Simulation summary

Compound; Space group; System; Theory; net magnetic moment μ [μB/atom]
trigonal NaCrS2; P-3m1; on the lattice of NaRhS2; r²SCAN+SOC; 0.7